First-principles data

optB86b-vdW gives MoNbCN in R3m (2.5 GPa) an atomic volume of 11 Å^3/atom.
LDA gives Hf3C2F in P-3m1 an atomic volume of 13 Å^3/atom.
PBEsol gives MgYNi2Ga2 in P-3m1 a lowest q = 0 optical phonon frequency ν_opt (minus sign if imaginary) of 91.24 cm-1, an ab-plane electron-phonon resistivity at 300 K of 20.25 micro-ohm cm, a phonon-limited electrical resistivity ρ_c at 300 K of 49.99 micro-ohm cm, an electron-phonon coupling strength λ of 0.732 and a 300 K electron mean free path of 4.651 nm.
r2SCAN gives Ba2LaFeO6 in Fm-3m (on the lattice of Ba2ScFeO6) a magnetic moment per atom of 0.3 μB per atom.
PBEsol predicts that hexagonal La2O3 in P-3m1 has a lowest q = 0 optical phonon frequency ν_opt (minus sign if imaginary) of 104.0 cm-1, a κ_l,avg (300 K) of 4.034 W/m·K, an in-plane (⊥ c) lattice thermal conductivity at 300 K of 4.111 W/m·K, a c-axis component of the lattice thermal conductivity tensor at 300 K of 3.879 W/m·K and an average κ_L at 300 K (isotopically pure) of 4.035 W/m·K.
PET-OMAD-S+D3(BJ) (machine-learned potential) gives GaIn5Se3S3 in P3m1 (+0.75% (0001) biaxial strain) an atomic volume of 25 Å^3/atom.
HSE06 gives GaAuLaCa in F-43m a density of electronic states g(E) within roughly 0.2 eV on either side of the Fermi level of 0.510 states/eV per atom and a Fermi-surface average of v_F of 5.928 10⁵ m/s.
HSE06 gives In2AsSb in R3m an atomic volume of 32 Å^3/atom.
r2SCAN predicts that Li3NaCl3Br in Pm-3m has a direction-averaged optical dielectric constant of 2.786, an orientationally averaged refractive index in the long-wavelength limit of 1.669 and a n_e − n_o of 0.000.
r2SCAN predicts that Cd4Mg2S3Se3 in P3m1 (+2% biaxial strain parallel to (0001), zero out-of-plane strain) has an ε(0) of 9.
HSE06 predicts that PtRuZrSc in F-43m (+1% (001) biaxial strain) (remark: without LO-TO splitting) has a top zone-centre optical mode of 268 cm-1.
PBEsol gives CdZnSr2C4N8 in Amm2 a ΔH_f of -0.4 eV atom⁻¹.